Calculated properties

DFT-r2SCAN predicts that Mo4Ti (space group No. 12) (+3% biaxial strain in the (010) plane, other dimensions held) has a density of states within about 0.2 eV of the Fermi level of 0.637 states/eV per atom, an energy relative to the unstrained cell of 41.43 meV/atom and a mean in-plane stress, positive in tension of 13.59 GPa. DFT-PBEsol predicts that MgZrFeGe2 (space group C2/m) has a density of states within about 0.2 eV of the Fermi level of 0.678 states/eV per atom. DFT-HSE06 gives TiRh3 (space group Pm-3m) (+3.6% biaxial strain in the (110) plane) (remark: doubtful: the k-mesh, or the interpolation on it, may be too coarse) a density of states within about 0.2 eV of the Fermi level of 0.592 states/eV per atom. LAK predicts that Nb2Pt3RuSi4 (space group No. 115) (at 15 GPa) has a density of states within about 0.2 eV of the Fermi level of 0.419 states/eV per atom. DFT (LDA) predicts that Ba3Cd4Ge2 (space group C2/m) (on the lattice of Ba3Zn4Ge2) has a density of states within about 0.2 eV of the Fermi level of 0.574 states/eV per atom. DFT-PBEsol gives CdRhSi2 (space group No. 129) (on the lattice of ZnRhSi2) a density of states within about 0.2 eV of the Fermi level of 0.272 states/eV per atom. optB88-vdW predicts that Co2NiPtAl4 (space group Pmm2) has a density of states within about 0.2 eV of the Fermi level of 0.522 states/eV per atom, a spin polarisation near the Fermi level of 2.47 % and a largest spin moment on one atom of 0.510 μB. DFT (LDA) predicts that Ti2ZrSe2Te4 (space group P3m1) has a density of states within about 0.2 eV of the Fermi level of 0.787 states/eV per atom. BEEF-vdW predicts that InMg3Pb2Pd2Ru (space group No. 38) has a density of states within about 0.2 eV of the Fermi level of 0.499 states/eV per atom. MS-PBEl predicts that Al3Ni2Ru (space group No. 164) (-0.75% biaxial strain in the (11-20) plane) has a density of states within about 0.2 eV of the Fermi level of 0.500 states/eV per atom. DFT-HSE06 gives Mg4Pt2SrY (space group No. 38) (-2% uniaxial strain along [100]) a density of states within about 0.2 eV of the Fermi level of 0.475 states/eV per atom. DFT (LDA) gives MgSnZnSe3 (space group P3m1) a density of states within about 0.2 eV of the Fermi level of 0.060 states/eV per atom. SG4 predicts that Al2Cu2IrPtTi2 (space group No. 115) has a density of states within about 0.2 eV of the Fermi level of 0.632 states/eV per atom. DFT-PBEsol gives BaIr2Tl5 (space group No. 71) (at 4.5 GPa) a density of states within about 0.2 eV of the Fermi level of 0.432 states/eV per atom. DFT-PBEsol gives TaRh2B4 (space group Immm) a density of states within about 0.2 eV of the Fermi level of 0.213 states/eV per atom, a shear modulus (Hill average) of 171.2 GPa, a Young's modulus (Hill average) of 436.2 GPa, a Poisson's ratio (Hill average) of 0.274, a longitudinal speed of sound in a polycrystal of 7.098 km/s and a transverse speed of sound in a polycrystal of 3.963 km/s. PBEsol+SOC predicts that ordered NaAgGe0.5Sn0.5 (space group No. 187) has a density of states within about 0.2 eV of the Fermi level of 0.375 states/eV per atom. MS2 gives rock-salt NbC (space group Fm-3m) (+1.12% shear strain between [110] and [001]) (remark: doubtful: the differences between the cells may be largely numerical noise or rounding) a density of states within about 0.2 eV of the Fermi level of 0.351 states/eV per atom and a mean Fermi velocity of 8.356 10⁵ m/s. DFT-PBEsol predicts that Ag2F3 (space group No. 123) has a density of states within about 0.2 eV of the Fermi level of 0.409 states/eV per atom and an energy relative to the R-3c structure of 52.57 meV/atom. DFT-r2SCAN gives MgLa2Zn3 (space group P4/mmm) (+4.5% shear strain between [110] and [001]) a density of states within about 0.2 eV of the Fermi level of 0.759 states/eV per atom, an energy relative to the unstrained cell of 4.323 meV/atom and a shear stress of 1.333 GPa. AM05 gives MnPd3Ti4 (space group No. 123) a density of states within about 0.2 eV of the Fermi level of 1.036 states/eV per atom. DFT-r2SCAN gives ordered BaCuP0.5As0.5 (space group No. 187) (+3% biaxial strain in the (10-10) plane, other dimensions held) a density of states within about 0.2 eV of the Fermi level of 0.111 states/eV per atom and a mean in-plane stress, positive in tension of 3.724 GPa. DFT-r2SCAN gives LuPo (space group No. 225) a density of states within about 0.2 eV of the Fermi level of 0.649 states/eV per atom and a mean Fermi velocity of 7.150 10⁵ m/s. r²SCAN+rVV10 gives C5Nb4Si (space group No. 160) (on the lattice of Ge4SiC5) a density of states within about 0.2 eV of the Fermi level of 0.566 states/eV per atom. revTPSS predicts that Mg2NbSc2 (space group No. 139) has a density of states within about 0.2 eV of the Fermi level of 0.968 states/eV per atom.